Within r²SCAN+rVV10//rev-vdW-DF2, ZrBr2_ads + H_ads → ZrBr_ads + HBr_ads on the Al-terminated D023-ZrAl3(110) surface (remark: the same calculation in rev-vdW-DF2 missed its lab check) is found to have an ETS − EIS, with the reactants adsorbed separately as the initial state of 2.17 eV. the reaction cod* + O* → cyclo[CH2CH2CHCHCH2CHCHCH]* + OH* on Pt(111) (cod: 1,5-cyclooctadiene) was studied in RPBE//rev-vdW-DF2, where its ETS − EIS, with the reactants adsorbed separately as the initial state equals 1.06 eV. the reaction TiCl4* + SiI3* → TiCl3* + SiClI3* on the Si/Ti-terminated Ti5Si3(0001) surface was studied in rev-vdW-DF2 (remark: this method missed its lab check; the program warned about an electronic state; close to its periodic image, so may depend on the cell's size; a much lower path may exist; the path's real top is probably higher; only an estimate, as no saddle converged), where its ETS − EIS, with the reactants adsorbed separately as the initial state equals 2.34 eV. the reaction Ru(cod)(CO)3* + O* → Ru(cyclo[CCH2CH2CHCHCH2CH2CH])(CO)3* + OH* on Ru(0001) precovered with 7.5 O per nm² (1.59 nm² cell, cod: 1,5-cyclooctadiene) was studied in RPBE//rev-vdW-DF2 (remark: a ligand is bound by another atom than usual), where its ETS − EIS, with the reactants adsorbed separately as the initial state equals 2.06 eV.